evGW0@r2SCAN run on rhombohedral Sb₂Se₂Te (R-3m) finished: calculated maximum gap around the Fermi energy = 0.436 eV, calculated gap between the highest occupied and lowest unoccupied levels = 0.436 eV
r2SCAN+SOC run on Ba4PoI4 (C2/m) finished: mean density of states in a window of roughly ±0.2 eV centred on E_F = 0.442 states/eV per atom
PBEsol run on tetragonal tantalum molybdenum aluminum nitride (Ta₂MoAlN₂) (P4/nmm), Ga-for-Al substitution, 1 out of 8 finished: substitution energy E_sub = 0.32 eV
r²SCAN run on Mg4FeRh5 (P4/mmm) finished: heat of formation = -0.44 eV atom⁻¹
HSE06 run on trigonal beryllium zinc selenide (BeZn₂Se₃) (P3m1) finished: calculated E_gap = 2.94 eV
r2SCAN+D3(BJ) run on trigonal Pt₂Se₃Te (P3m1), neutral Se antisite on the Pt site (site 3 of 4), pure-element reservoirs, 36-atom supercell finished: ΔE_f = 1.80 eV
PET-MAD-S 1.6 (machine-learned potential) run on tetragonal strontium aluminum silicide (SrAl₃Si) (I4mm), neutral Si-site vacancy, pure-element reservoirs, 45-atom supercell finished: ΔE_f = 1.15 eV
r²SCAN run on triclinic La₆As₂P₃Se (P-1), Sn-for-As substitution, 1 out of 6 finished: unit cell dimension a = 4.339 Å, unit-cell parameter b = 8.699 Å, unit cell dimension c = 9.711 Å, average distance from the impurity site to the 6 nearest atoms = 3.166 Å, per-atom volume change ΔV/V_0 = 1.211 %
HSE03 run on palladium silver fluoride (PdAgF₄), (100)-oriented slab, film thickness ca. 11 Å, Miller indices {110} in the underlying tetragonal lattice, Br substitution at the outermost F positions finished: work function = 5.79 eV
r2SCAN+SOC run on tetragonal Y₇TaIr₆Au₂ intermetallic (I4/mmm), intermediate pair configuration finished: mean density of states in a window of roughly ±0.4 eV centred on E_F = 0.562 states/eV per atom
PET-OMAD-S (machine-learned potential) run on monoclinic Te₃As₄ (C2/m), neutral As-site vacancy (site 3 of 4), 42-atom supercell, As-rich conditions (remark: doubtful: it includes the strain energy of another functional's geometry) finished: ΔE_f = 1.32 eV
HSE06 run on triclinic Mg₂Cd₂STe₃ (P1), Bi-for-Te substitution (next to 3 Cd and 1 Mg), 1 out of 12 finished: calculated gap between the highest occupied and lowest unoccupied levels = 0.688 eV, net spin magnetization integrated over the cell = 1 Bohr magnetons, largest local spin magnetic moment μ_spin = 0.289 Bohr magnetons
PBEsol run on rhombohedral Ca₃MgPd₈ intermetallic (R3m), Ti-for-Ca substitution (next to 3 Ca, 1 Mg and 12 Pd), 1 out of 12 finished: mean density of states in a window of roughly ±0.4 eV centred on E_F = 0.641 states/eV per atom, degree of spin polarisation around E_F = 1.82 %, net spin magnetization integrated over the cell = 0.661 Bohr magnetons, largest local spin magnetic moment μ_spin = 0.385 Bohr magnetons
r2SCAN+rVV10 run on Ir3Ni (P4/mmm), (110) surface, 3.8 Å film finished: mean density of states in a window of roughly ±0.2 eV centred on E_F = 1.754 states/eV per atom
PBEsol run on AlB2-type MnB2 (P6/mmm), Mg substituting for Mn, 1 in 8 finished: mean density of states in a window of roughly ±0.4 eV centred on E_F = 0.298 states/eV per atom, degree of spin polarisation around E_F = 9.69 %, net spin magnetization integrated over the cell = 3.774 Bohr magnetons, largest local spin magnetic moment μ_spin = 2.393 Bohr magnetons
PET-OMat-S (machine-learned potential) run on rhombohedral strontium calcium nickel sulfide (Sr₇CaNi₂S₁₂) (R32) finished: incompressibility = 47 GPa
HSE06 run on orthorhombic radium magnesium sulfide (RaMg₂S₃) (Immm) finished: mean atomic volume = 23.8 Å^3/atom
mBEEF run on hexagonal titanium platinum silicide (TiPtSi) (P6₃mc), neutral Ti antisite on the Si site, 36-atom supercell finished: mean density of states in a window of roughly ±0.4 eV centred on E_F = 0.483 states/eV per atom
HSE06 run on tetragonal Ti₂MnRh₂AuGa₂ (P-4m2) finished: mean density of states in a window of roughly ±0.4 eV centred on E_F = 0.275 states/eV per atom
r2SCAN+rVV10 run on tetragonal V₂NiCu intermetallic (P4/mmm), (110) surface, 3.5 Å thick layer finished: work function = 4.23 eV
PBEsol run on orthorhombic barium platinum silicide (Ba₂PtSi) (Amm2), Ge-for-Si substitution, 1 out of 8 finished: mean density of states in a window of roughly ±0.4 eV centred on E_F = 0.643 states/eV per atom
LDA run on tetragonal Nb₂Sn intermetallic (I4/mmm) finished: heat of formation = -0.21 eV atom⁻¹
LDA run on orthorhombic Ba₃Pb₅ intermetallic (Cmcm), Ag-for-Pb substitution (11-fold site), 1 out of 20 (remark: doubtful: it includes the strain energy of another functional's geometry) finished: substitution energy E_sub = 1.14 eV
HSE06 run on monoclinic cadmium zinc oxide (CdZn₆O₇) (C2), N-for-O substitution (site 1 of 4), 14.3% N doping finished: unit cell dimension a = 10.29 Å, unit-cell parameter b = 4.672 Å, unit cell dimension c = 7.371 Å, average distance from the impurity site to the 4 nearest atoms = 2.057 Å, per-atom volume change ΔV/V_0 = 0.682 %
LDA run on monoclinic magnesium cadmium zinc oxide (Mg₂CdZnO₄) (Cm), (010) surface, 5.0 Å thick layer finished: ionization energy = 5.66 eV
PBEsol+SOC run on monoclinic indium titanium tin oxide (In₃TiSn₂O₆) (C2/m) finished: mean density of states in a window of roughly ±0.4 eV centred on E_F = 0.251 states/eV per atom, largest local spin magnetic moment μ_spin = 0.648 Bohr magnetons, largest absolute orbital contribution to an atom's magnetic moment = 0.008 Bohr magnetons
HSE06 run on cubic MgCe intermetallic (Pm-3m) (remark: doubtful) finished: degree of spin polarisation around E_F = 70.58 %, largest local spin magnetic moment μ_spin = 0.452 Bohr magnetons [experimental value: ordered moment = 1.85 μB (CsCl type, for Ce, 4.2 K)]
SOGGA run on monoclinic potassium copper silver antimonide (K₄CuAgSb₂) (C2/m) finished: incompressibility = 20 GPa
r²SCAN run on Hf3SnO8 (P2), P substituting for O (site 1 of 4), 1 in 16 finished: substitution energy E_sub = 8.94 eV
PBEsol run on monoclinic barium hafnium oxide (Ba₂Hf₃O₈) (C2/m), (110) surface, 17.1 Å thick layer finished: ionization energy = 4.97 eV
r2SCAN+rVV10 run on tetragonal Fe₄Rh₅Cu intermetallic (P4/mmm), (101) surface, 5.8 Å thick layer (remark: doubtful: it includes the strain energy of another functional's geometry) finished: γ_surf = 2.80 J m-2
r2SCAN+D3(BJ)-ATM+SOC run on hexagonal Ca₂RhAl₃ intermetallic (P6₃/mmc), neutral Ca-site vacancy, pure-element reservoirs, 36-atom supercell finished: ΔE_f = 2.43 eV